DFT results

Within r2SCAN+rVV10, the etch step (*Ge)(*GeF)(*Si)SiF → the surface without it + SiF2(g) (SiF2 leaving, with its neighbour's F; once the site has reacted with 1 F2) on Si$_{0.5}$Ge$_{0.5}$(100) p(2×2), clean, with buckled (asymmetric) dimers (simulation cell of 1.22 nm²) (remark: its k-points omit Γ, so the gap may be too wide; one random arrangement of the alloy) is found to have a vacuum-aligned HOMO level of the starting slab of -5.73 eV and a LUMO level of the slab before the etch step (E$_{vac}$ = 0) of -5.07 eV. PF3 adsorbed on Si-terminated MnP-type RhSi(011) (axes b < a < c) precovered with 15.2 Si per nm² (1.58 nm² cell) was studied in RPBE//rev-vdW-DF2 (remark: the same calculation in rev-vdW-DF2 missed its lab check on clean surfaces; it binds differently on the clean surface), where its E$_{ads}$ − E$_{ads}$(clean surface), positive if weaker equals 0.76 eV. a slab model of the orthorhombic Pca21 Hf$_{0.5}$Zr$_{0.5}$O$_2$ (101) surface (free-standing, 8 cation layers) (c-axis polarization, alternating hafnium and zirconium planes, HCl uptake of 3 per 37 Å² per side) was studied in one-shot HSE06 on r2SCAN+rVV10 orbitals and geometries (remark: not checked against measurements; includes the effect of the field from its faces' net charge; the bare film is only metastable; it may have no barrier to the lower form; only metastable), where its total-energy change on adsorption per HCl added to the pristine slab (negative if stabilizing) equals -1.272 eV. SiHCl$_3$* → SiCl$_3$* + H*, Ni/Si-terminated NiSi(111), 1.9 Me-amd nm⁻² precoverage (1.54 nm² cell, Me-amd: N,N'-dimethylacetamidinate) was studied in harmonic transition-state theory on optB88-vdW//rev-vdW-DF2 (remark: the same calculation in rev-vdW-DF2 missed its lab check on clean surfaces' barriers; the layer rearranges into a higher form than its reference, and a lower one may exist; the search may have missed a lower arrangement of the layer; may be too fast, as any rise to the separated fragments isn't counted), where its log10 of the forward rate constant in s⁻¹ at 200 °C equals 6.0, its log10 of the forward rate constant in s⁻¹ at 300 °C equals 7.1 and its log10 of the forward rate constant in s⁻¹ at 400 °C equals 7.8. Within optB88-vdW//rev-vdW-DF2, the reaction SiBr3N(CH3)2* → N(CH3)2* + SiBr3* on Si-terminated ZrSi2(021) (axes c < a < b) (remark: not checked against measurements) is found to have a ΔE of reaction with adsorbates at infinite separation of -1.28 eV. Within DD-PBE0 on r2SCAN geometries, interstitial Ir in amorphous ZnSnO$_3$ (midgap Fermi level) (remark: not checked against measurements; a learned potential made the glass) is found to have a most stable charge state of 3 e. The etch step (*N)SiF3 + HF(g) + H2O(g) → *NH + H2O(g) + SiF4(g) (HF breaking the last Si-N back bond, with H2O as the proton's relay; once the site has reacted with 2 HF) on NH$_2$/NH-terminated a-Si$_3$N$_4$ (4.3 NH$_2$ nm⁻², 4.3 NH nm⁻²) (surface Si with pre-reaction bonds to F of 1.57, 1.58 and 1.59 Å and to N of 1.68 Å, of which the 1.68 Å one breaks, lateral cell area 1.16 nm²) was studied in r2SCAN+rVV10 (remark: its edge-sharing tetrahedra may be unusually reactive; one patch of a glass that a learned potential made; one site of one small amorphous model; the reference surface relaxed to a lower form; the surface is metastable, as it has a lower form), where its ZPE correction to the reaction energy (separated reactants → separated products) equals 0.09 eV. Within HSE06 hybrid DFT, the C interstitial near the SiO$_2$/4H-SiC(11$\bar{2}$0) interface (1.3 Å into the amorphous SiO2 from interface 2, bonded to 1 C + 1 H + 1 O + 1 Si at charge +2, bonded to 1 O + 2 Si at charge -2) (remark: one site in one model; one charge is only metastable; includes a wider rearrangement of the stack; the defect moves or rebonds away from this site; this method missed its lab check) is found to have an E$_t$ − E$_v$ (0/-2), a-SiO$_2$ of 6.28 eV and a trap depth below the conduction band of amorphous SiO$_2$, 0/-2 transition of 1.20 eV. Hf$_{0.5}$Zr$_{0.5}$O$_2$:Sr,W (3.12 and 3.12 cat%, respectively) in the monoclinic P21/c phase (stress-free, Hf$_{15}$Zr$_{15}$SrWO$_{64}$ SQS supercell, one configuration) was studied in r2SCAN+rVV10, where its Born effective charge Z* of Sr (average) equals 2.61 e, its Born effective charge Z* of Hf (average) equals 5.21 e, its Born effective charge Z* of Zr (average) equals 5.27 e, its Born effective charge Z* of W (average) equals 6.78 e and its Born effective charge Z* of O (average) equals -2.60 e. Gd at the Ge position in α-quartz GeO$_2$ (space group P3$_1$21, #152) was studied in r2SCAN with HSE06 band edges + a polaron self-interaction correction (remark: the host's gap may be too narrow; the carriers probably lie mostly on the host's atoms; this method missed its lab check; 4f levels left out), where its acceptor ionization energy (0/1-) equals 2.43 eV and its transition level ε(0/1-) measured down from the CBM equals 3.06 eV. Within DFT (PBEsol), the band of the rock of CH2 bonded to C and N (mixed with the rock of CH3 bonded to C; the highest in wavenumber of 3 such; 2 modes per cell) at the reacting site after the step O-H* + Hf(NEt2)4 → O-Hf(NEt2)3* + HNEt2 on α-cristobalite SiO2(101) with 4.9 single silanols per nm² (1.6 nm² cell) (remark: such values missed their lab check in r2SCAN+rVV10; the product may have lower forms) is found to have an intensity-weighted mean harmonic frequency of 1163 cm-1. Within r2SCAN meta-GGA, In at the Mo position in MoSi$_2$ (space group I4/mmm, #139) (remark: not checked against measurements; may not be converged with the cell's size) is found to have a heat of solution of indium (references: bulk In and bulk Mo) of 5.64 eV.